{"compound": "Pd2PtGa2", "space_group": "Cmc21", "method": "r2SCAN meta-GGA", "occupation n_4p per Ga atom": 2.0, "occupied Ga 4p band center relative to the Fermi level [eV]": -4.13}
{"compound": "La2ScAg3", "space_group": "P4/mmm", "method": "r2SCAN meta-GGA", "occupation n_5d per La atom": 2.4, "occupied La 5d band center relative to the Fermi level [eV]": -1.62, "occupation n_4f per La atom": 0.1, "occupied La 4f band center relative to the Fermi level [eV]": -1.43, "occupation n_3d per Sc atom": 1.8, "occupied Sc 3d band center relative to the Fermi level [eV]": -1.69}
{"compound": "monoclinic Cs₂Zn₂O₃", "space_group": "C2/m, no. 12", "method": "r2SCAN meta-GGA", "occupation n_5p per Cs atom": 5.9, "occupied Cs 5p band center relative to the valence band maximum [eV]": -8.13, "occupation n_3d per Zn atom": 9.9, "occupied Zn 3d band center relative to the valence band maximum [eV]": -4.91, "occupation n_2p per O atom": 5.4, "occupied O 2p band center relative to the valence band maximum [eV]": -1.82}
{"compound": "monoclinic Ba₂Zn₃Al₂", "space_group": "C2/m, no. 12", "method": "r2SCAN meta-GGA", "occupation n_5p per Ba atom": 6.0, "occupied Ba 5p band center relative to the Fermi level [eV]": -13.78, "occupation n_3d per Zn atom": 10, "occupied Zn 3d band center relative to the Fermi level [eV]": -7.32, "occupation n_3p per Al atom": 3.0, "occupied Al 3p band center relative to the Fermi level [eV]": -2.09}
{"compound": "cubic OsSe₂ (osmium diselenide)", "space_group": "Pa3̄, no. 205", "method": "r2SCAN meta-GGA", "occupation n_5d per Os atom": 7.0, "occupied Os 5d band center relative to the Fermi level [eV]": -1.88, "occupation n_4p per Se atom": 4.1, "occupied Se 4p band center relative to the Fermi level [eV]": -4.31}
{"compound": "Cs2Li2USe4", "space_group": "C2/m", "method": "r2SCAN+rVV10", "occupation n_5p per Cs atom": 6.0, "occupied Cs 5p band center relative to the valence band maximum [eV]": -8.81, "occupation n_6d per U atom": 2.4, "occupation n_5f per U atom": 2.9, "occupied U 5f band center relative to the valence band maximum [eV]": -0.60, "occupation n_4p per Se atom": 4.9}
{"compound": "monoclinic Ag₈AuIn₂", "space_group": "C2/m, no. 12", "method": "r2SCAN meta-GGA", "occupation n_4d per Ag atom": 9.8, "occupied Ag 4d band center relative to the Fermi level [eV]": -4.94, "occupation n_5d per Au atom": 9.8, "occupied Au 5d band center relative to the Fermi level [eV]": -4.25, "occupation n_5s per In atom": 1.4, "occupied In 5s band center relative to the Fermi level [eV]": -5.81}
{"compound": "tetragonal Na₅AcBr₈", "space_group": "I4̄, no. 82", "method": "r2SCAN+rVV10", "occupation n_6d per Ac atom": 1.7, "occupation n_5f per Ac atom": 0.4, "occupied Ac 5f band center relative to the valence band maximum [eV]": -1.14, "occupation n_4p per Br atom": 5.6, "occupied Br 4p band center relative to the valence band maximum [eV]": -1.13}
{"compound": "monoclinic Na₃Li₂IO₆", "space_group": "C2/m, no. 12", "method": "r2SCAN meta-GGA", "occupation n_5p per I atom": 1.4, "occupied I 5p band center relative to the valence band maximum [eV]": -5.51, "occupation n_2p per O atom": 5.1, "occupied O 2p band center relative to the valence band maximum [eV]": -1.83}
{"compound": "rhombohedral CaSc₂Pd₄Zn", "space_group": "R3̄m, no. 166", "method": "r2SCAN meta-GGA", "occupation n_3d per Sc atom": 1.7, "occupied Sc 3d band center relative to the Fermi level [eV]": -2.53, "occupation n_4d per Pd atom": 9.4, "occupied Pd 4d band center relative to the Fermi level [eV]": -3.41, "occupation n_3d per Zn atom": 10, "occupied Zn 3d band center relative to the Fermi level [eV]": -7.32}
{"compound": "SrCu6Sb2", "space_group": "P4/mmm", "method": "r2SCAN meta-GGA", "occupation n_3d per Cu atom": 9.8, "occupied Cu 3d band center relative to the Fermi level [eV]": -3.00, "occupation n_5s per Sb atom": 1.7, "occupied Sb 5s band center relative to the Fermi level [eV]": -9.65, "occupation n_5p per Sb atom": 4.2, "occupied Sb 5p band center relative to the Fermi level [eV]": -3.12}
{"compound": "tetragonal Hf₂GaAs₃", "space_group": "P4̄m2, no. 115", "method": "r2SCAN meta-GGA", "occupation n_5d per Hf atom": 3.1, "occupied Hf 5d band center relative to the Fermi level [eV]": -2.82, "occupation n_4s per Ga atom": 1.1, "occupied Ga 4s band center relative to the Fermi level [eV]": -6.57, "occupation n_4p per Ga atom": 2.1, "occupation n_4s per As atom": 1.5}
{"compound": "tetragonal BaNb₄O₅F", "space_group": "P4/mmm, no. 123", "method": "r2SCAN meta-GGA", "occupation n_5p per Ba atom": 5.9, "occupied Ba 5p band center relative to the Fermi level [eV]": -14.56, "occupation n_4d per Nb atom": 3.5, "occupied Nb 4d band center relative to the Fermi level [eV]": -3.63, "occupation n_2p per O atom": 4.9, "occupied O 2p band center relative to the Fermi level [eV]": -6.23}
{"compound": "monoclinic ordered TlIn₀.₅Ga₀.₅Br₂", "space_group": "P2/m, no. 10", "method": "r2SCAN+rVV10", "occupation n_6s per Tl atom": 1.9, "occupied Tl 6s band center relative to the valence band maximum [eV]": -4.75, "occupation n_6p per Tl atom": 0.8, "occupation n_5s per In atom": 1.9, "occupied In 5s band center relative to the valence band maximum [eV]": -2.84, "occupation n_5p per In atom": 0.9}
{"compound": "KY3F10-type KYb₃F₁₀", "method": "r2SCAN meta-GGA", "occupation n_2p per F atom": 5.6, "occupied F 2p band center relative to the valence band maximum [eV]": -2.92}
{"compound": "tetragonal SrLaZn₂", "space_group": "P4/mmm, no. 123", "method": "r2SCAN meta-GGA", "occupation n_5d per La atom": 2.9, "occupied La 5d band center relative to the Fermi level [eV]": -1.51, "occupation n_4f per La atom": 0.2, "occupied La 4f band center relative to the Fermi level [eV]": -0.83, "occupation n_3d per Zn atom": 10, "occupied Zn 3d band center relative to the Fermi level [eV]": -7.21}
{"compound": "tetragonal BaNi₆As₂", "space_group": "P4/mmm, no. 123", "method": "r2SCAN meta-GGA", "occupation n_4p per As atom": 4.1, "occupied As 4p band center relative to the Fermi level [eV]": -3.85}
{"compound": "monoclinic Pt₄Ag₃", "space_group": "Cm, no. 8", "method": "r2SCAN meta-GGA", "occupation n_5d per Pt atom": 9.1, "occupied Pt 5d band center relative to the Fermi level [eV]": -2.74, "occupation n_4d per Ag atom": 9.8, "occupied Ag 4d band center relative to the Fermi level [eV]": -4.40}
{"compound": "Ca2NpO5", "space_group": "C2/c", "method": "r2SCAN+U", "occupation n_6d per Np atom": 1.7, "occupied Np 6d band center relative to the valence band maximum [eV]": -3.05, "occupation n_5f per Np atom": 3.6, "occupied Np 5f band center relative to the valence band maximum [eV]": -1.24, "occupation n_2p per O atom": 4.8, "occupied O 2p band center relative to the valence band maximum [eV]": -1.91}
{"compound": "monoclinic C₂₈H₃₂CdO₉", "space_group": "C2, no. 5", "method": "r2SCAN+rVV10", "occupation n_4d per Cd atom": 10, "occupied Cd 4d band center relative to the valence band maximum [eV]": -7.59, "occupation n_1s per H atom": 0.6, "occupied H 1s band center relative to the valence band maximum [eV]": -6.00, "occupation n_2p per C atom": 2.8, "occupied C 2p band center relative to the valence band maximum [eV]": -5.07}
{"compound": "monoclinic SrBiBS₄", "space_group": "P2₁/m, no. 11", "method": "r2SCAN meta-GGA", "occupation n_6s per Bi atom": 2.0, "occupied Bi 6s band center relative to the valence band maximum [eV]": -9.77, "occupation n_6p per Bi atom": 2.1, "occupation n_2p per B atom": 2.3, "occupation n_3p per S atom": 4.7, "occupied S 3p band center relative to the valence band maximum [eV]": -2.27}
{"compound": "monoclinic YRuGa₄", "space_group": "P2₁/m, no. 11", "method": "r2SCAN meta-GGA", "occupation n_4p per Ga atom": 2.0, "occupied Ga 4p band center relative to the Fermi level [eV]": -3.44}
{"compound": "Ca4PI5", "space_group": "C2/m", "method": "r2SCAN+rVV10", "occupation n_3p per P atom": 5.0, "occupied P 3p band center relative to the valence band maximum [eV]": -0.56, "occupation n_5p per I atom": 5.7, "occupied I 5p band center relative to the valence band maximum [eV]": -2.46}
{"compound": "monoclinic Ba₆RhP₂Cl₃", "space_group": "C2/m, no. 12", "method": "r2SCAN+rVV10", "occupation n_5p per Ba atom": 6.0, "occupied Ba 5p band center relative to the valence band maximum [eV]": -12.78, "occupation n_4d per Rh atom": 9.1, "occupied Rh 4d band center relative to the valence band maximum [eV]": -0.58, "occupation n_3p per P atom": 5.0, "occupied P 3p band center relative to the valence band maximum [eV]": -0.43}
{"compound": "triclinic Ni₂Mn₃Cr(PO₄)₆", "space_group": "P1, no. 1", "method": "r2SCAN+U", "occupation n_3p per P atom": 1.0, "occupied P 3p band center relative to the valence band maximum [eV]": -6.18, "occupation n_2p per O atom": 5.0, "occupied O 2p band center relative to the valence band maximum [eV]": -4.02}
{"compound": "triclinic C₄H₁₆Br₃CeO₄", "space_group": "P1̄, no. 2", "method": "r2SCAN+rVV10", "occupation n_2p per C atom": 3.0, "occupied C 2p band center relative to the valence band maximum [eV]": -6.82, "occupation n_2p per O atom": 4.4, "occupied O 2p band center relative to the valence band maximum [eV]": -6.05, "occupation n_4p per Br atom": 5.5, "occupied Br 4p band center relative to the valence band maximum [eV]": -2.80}
{"compound": "HoOCl", "space_group": "P4/nmm", "method": "r2SCAN meta-GGA", "occupation n_5d per Ho atom": 1.2, "occupied Ho 5d band center relative to the valence band maximum [eV]": -2.34, "occupation n_2p per O atom": 4.9, "occupied O 2p band center relative to the valence band maximum [eV]": -1.56, "occupation n_3p per Cl atom": 5.5, "occupied Cl 3p band center relative to the valence band maximum [eV]": -2.01}
{"compound": "monoclinic YPtZn₁₁", "space_group": "C2/m, no. 12", "method": "r2SCAN meta-GGA", "occupation n_4d per Y atom": 2.9, "occupied Y 4d band center relative to the Fermi level [eV]": -2.19, "occupation n_5d per Pt atom": 9.3, "occupied Pt 5d band center relative to the Fermi level [eV]": -3.81, "occupation n_3d per Zn atom": 10, "occupied Zn 3d band center relative to the Fermi level [eV]": -7.69}
{"compound": "triclinic C₈H₅BrN₂S", "space_group": "P1̄, no. 2", "method": "r2SCAN+rVV10", "occupation n_3p per S atom": 3.8, "occupied S 3p band center relative to the valence band maximum [eV]": -3.70, "occupation n_4p per Br atom": 4.9, "occupied Br 4p band center relative to the valence band maximum [eV]": -2.68}
{"compound": "triclinic Ca₄Fe₉O₁₇", "space_group": "P1, no. 1", "method": "r2SCAN+U", "occupation n_3d per Fe atom": 5.7, "occupied Fe 3d band center relative to the valence band maximum [eV]": -6.77, "occupation n_2p per O atom": 5.2, "occupied O 2p band center relative to the valence band maximum [eV]": -4.25}
{"compound": "orthorhombic BiMg₂VO₆", "space_group": "Pnma, no. 62", "method": "r2SCAN meta-GGA", "occupation n_6s per Bi atom": 1.7, "occupied Bi 6s band center relative to the valence band maximum [eV]": -7.87, "occupation n_6p per Bi atom": 1.4, "occupied Bi 6p band center relative to the valence band maximum [eV]": -2.84, "occupation n_3d per V atom": 3.0, "occupied V 3d band center relative to the valence band maximum [eV]": -3.20}
{"compound": "YNiRu2Ga4", "space_group": "R-3m", "method": "r2SCAN meta-GGA", "occupation n_4d per Y atom": 2.1, "occupied Y 4d band center relative to the Fermi level [eV]": -2.13, "occupation n_3d per Ni atom": 8.9, "occupied Ni 3d band center relative to the Fermi level [eV]": -2.15, "occupation n_4d per Ru atom": 7.5, "occupied Ru 4d band center relative to the Fermi level [eV]": -2.20}